Computed values

formula	symmetry	case	functional	remark	result
PtSn<sub>4</sub>	Ccce	+1.5% uniaxial strain along [001]	PET-MAD-S 1.6 (machine-learned potential)	-	energy relative to the unstrained structure 1.221 meV/atom; σ (uniaxial, tension positive) 1.139 GPa
In<sub>4</sub>As<sub>3</sub>Sb	Amm2	-1.5% biaxial strain in the (001) plane	GGA-PBE	-	energy relative to the unstrained structure 2.929 meV/atom; mean in-plane normal stress in the tension-positive convention -1.022 GPa
MgMn<sub>6</sub>Ga<sub>3</sub>As<sub>3</sub>	P-6m2	+0.8% biaxial strain in the (0001) plane	PET-OMat-S (machine-learned potential)	-	energy relative to the unstrained structure 1.648 meV/atom; mean in-plane normal stress in the tension-positive convention 2.208 GPa
cubic aluminium phosphide	-	+0.5% biaxial strain in the (110) plane	GGA-PBEsol	-	energy relative to the unstrained structure 0.527 meV/atom; mean in-plane normal stress in the tension-positive convention 0.868 GPa
BAlN<sub>2</sub>	P-4m2	-1% biaxial strain in the (001) plane	PBE+D3(BJ)	-	energy relative to the unstrained structure 2.647 meV/atom; mean in-plane normal stress in the tension-positive convention -5.136 GPa
TaTiRe2	P2/m	-0.5% biaxial strain in the (001) plane	PET-OMAD-S (machine-learned potential)	-	energy relative to the unstrained structure 0.759 meV/atom; mean in-plane normal stress in the tension-positive convention -1.596 GPa
TaNb<sub>3</sub>As<sub>2</sub>P<sub>2</sub>	Cm	+1.6% uniaxial strain along [100]	GGA-PBE	-	energy relative to the unstrained structure 2.442 meV/atom; σ (uniaxial, tension positive) 3.014 GPa
Cd<sub>3</sub>HgTe<sub>4</sub>	P-43m	+2% biaxial strain in the (001) plane	PET-OMat-S+D3(BJ) (machine-learned potential)	-	energy relative to the unstrained structure 2.700 meV/atom; mean in-plane normal stress in the tension-positive convention 0.674 GPa
Hf<sub>2</sub>GeSiO<sub>8</sub>	I-4	+1% biaxial strain in the (100) plane	MACE-MPA-0 (machine-learned potential)	-	energy relative to the unstrained structure 2.368 meV/atom; mean in-plane normal stress in the tension-positive convention 3.605 GPa
CaPb2Zr3O9	P4mm	-1.5% biaxial strain in the (001) plane	GGA-PBEsol	-	energy relative to the unstrained structure 3.841 meV/atom; mean in-plane normal stress in the tension-positive convention -2.708 GPa
HfTeF2	P4/mmm	-2% biaxial strain in the (001) plane	TPSS	-	energy relative to the unstrained structure 16.38 meV/atom; mean in-plane normal stress in the tension-positive convention -5.173 GPa
SnGe5Se2Te4	Cm	+2% uniaxial strain along [001], other dimensions held	DFT-LDA	-	energy relative to the unstrained structure 3.625 meV/atom; σ (uniaxial, tension positive) 2.150 GPa
Sc<sub>5</sub>InN<sub>6</sub>	P2/m	+2% uniaxial strain along [010]	MACE-MPA-0 (machine-learned potential)	-	energy relative to the unstrained structure 5.071 meV/atom; σ (uniaxial, tension positive) 6.850 GPa
tetragonal γ-lithium metaaluminate	-	+1.6% biaxial strain in the (001) plane	rigid-ion Morse (force field)	-	energy relative to the unstrained structure 1.777 meV/atom; mean in-plane normal stress in the tension-positive convention 1.830 GPa
alpha-GeTe	R3m	+0.5% uniaxial strain along [11-20]	SCAN	-	energy relative to the unstrained structure 0.111 meV/atom; σ (uniaxial, tension positive) 0.389 GPa
Li<sub>2</sub>In<sub>3</sub>Sn<sub>2</sub>Pb	Pmmm	+1.5% biaxial strain in the (001) plane, other dimensions held	GGA-PBE	doubtful	energy relative to the unstrained structure 2.643 meV/atom
purple plague (AuAl2)	Fm-3m	-1% uniaxial strain along [111]	EAM (force field)	-	energy relative to the unstrained structure -0.903 meV/atom; σ (uniaxial, tension positive) 1.491 GPa
SnPtSe<sub>4</sub>	-	sheet, -1.5% biaxial strain in its plane	GGA-PBE	-	energy relative to the unstrained structure 5.023 meV/atom; avg. in-plane σ<sub>2D</sub> (tension > 0) -1.298 N/m
Ba<sub>2</sub>SrTi<sub>3</sub>O<sub>9</sub>	P4/mmm	-4.5% uniaxial strain along [100]	PET-OMat-S (machine-learned potential)	-	energy relative to the unstrained structure 22.13 meV/atom; σ (uniaxial, tension positive) -12.91 GPa
InSc<sub>2</sub>AlN<sub>4</sub>	P-4m2	-1.5% uniaxial strain along [100]	MACE-MPA-0 (machine-learned potential)	-	energy relative to the unstrained structure 1.437 meV/atom; σ (uniaxial, tension positive) -2.245 GPa
NiMn	R-3m	+3% biaxial strain in the (0001) plane, other dimensions held	MEAM (force field)	-	energy relative to the unstrained structure 22.49 meV/atom; mean in-plane normal stress in the tension-positive convention 9.434 GPa
Ga<sub>2</sub>AlAs<sub>3</sub>	P3m1	+0.8% biaxial strain in the (0001) plane	GFN1-xTB (tight binding)	-	energy relative to the unstrained structure 1.058 meV/atom; mean in-plane normal stress in the tension-positive convention 0.893 GPa
CsO<sub>3</sub>Cl	Pmn2<sub>1</sub>	+4.5% biaxial strain in the (100) plane, other dimensions held	PET-OMAD-S+D3(BJ) (machine-learned potential)	-	energy relative to the unstrained structure 7.980 meV/atom; mean in-plane normal stress in the tension-positive convention 1.363 GPa
cubic BaTiO3	Pm-3m	+1.2% biaxial strain in the (111) plane	rigid-ion Morse (force field)	-	energy relative to the unstrained structure 4.226 meV/atom; mean in-plane normal stress in the tension-positive convention 4.303 GPa
Ge3Sn2SiN8	Pm	+2% uniaxial strain along [100]	PET-OMat-S (machine-learned potential)	-	energy relative to the unstrained structure 2.560 meV/atom; σ (uniaxial, tension positive) 3.085 GPa
ZrWCB	R3m	+0.75% shear strain between [0001] and [1-100]	PET-OMat-S (machine-learned potential)	-	energy relative to the unstrained structure 0.441 meV/atom; shear component of the stress tensor 1.592 GPa
beta-tin(II) selenide	-	-1% uniaxial strain along [100]	rev-vdW-DF2	-	energy relative to the unstrained structure 0.518 meV/atom; σ (uniaxial, tension positive) -0.599 GPa
Sc<sub>4</sub>AlN<sub>5</sub>	R-3m	+2.4% biaxial strain in the (0001) plane, other dimensions held	GGA-PBEsol	-	energy relative to the unstrained structure 19.90 meV/atom; mean in-plane normal stress in the tension-positive convention 12.10 GPa
HfTi<sub>3</sub>O<sub>8</sub>	C222	+1.5% uniaxial strain along [100]	DFT-LDA	-	energy relative to the unstrained structure 1.288 meV/atom; σ (uniaxial, tension positive) 2.377 GPa
HfSnS<sub>2</sub>Se<sub>2</sub>	P3m1	-0.75% uniaxial strain along [11-20]	r²SCAN+D3(BJ)	-	energy relative to the unstrained structure 0.528 meV/atom; σ (uniaxial, tension positive) -0.925 GPa
δ-molybdenum mononitride	P6<sub>3</sub>mc	+2% biaxial strain in the (0001) plane, other dimensions held	PET-OMat-S (machine-learned potential)	-	energy relative to the unstrained structure 15.73 meV/atom; mean in-plane normal stress in the tension-positive convention 11.90 GPa
Heusler Co2MnGa	Fm-3m	+0.75% uniaxial strain along [110]	MACE-MPA-0 (machine-learned potential)	-	energy relative to the unstrained structure 0.507 meV/atom; σ (uniaxial, tension positive) 1.835 GPa